Computed values

formula & symmetry & theory & a-axis hole mass m$_{h}$,a [m0] & m$_{h}$* along b [m0] \\
\hline
BaAu2P4 & Fddd & r2SCAN & 0.13 & 0.24 \\